A (010) film of Pd$_8$AgZn$_2$ (about 10 Å thick (on the ordered crystal's own axes), with Ni for the outermost Pd) was studied in DFT (r2SCAN) (remark: doubtful: the cells may differ in a second way, such as a distortion that only some of them made, so their differences needn't come from the stated change), where its E$_{vac}$ − E$_F$ equals 4.63 eV.